Computed values

formula & case & method & remark & log10 of the rate in s⁻¹ per unoccupied site for gas-phase reactant at 1 Torr crossing the barrier at 400 °C & log10 of the rate in s⁻¹ per unoccupied site for gas-phase reactant at 1 Torr crossing the barrier at 600 °C & log10 of the rate in s⁻¹ per unoccupied site for gas-phase reactant at 1 Torr crossing the barrier at 800 °C & log10 of the rate in s⁻¹ per unoccupied site for gas-phase reactant at 1 Torr crossing the barrier at 1000 °C \\
\hline
Si(110) surface with its remaining dangling bonds terminated by H & reaction GeH4(g) → GeH3* + H* (dissociative adsorption) at two bonded surface atoms (bare Si and bare Si), cell cross-section 1.25 nm² parallel to the surface & transition-state theory on RPBE//r²SCAN+rVV10 & r2SCAN+rVV10 missed its lab check on barriers & -1.6 & -0.6 & 0.1 & 0.7 \\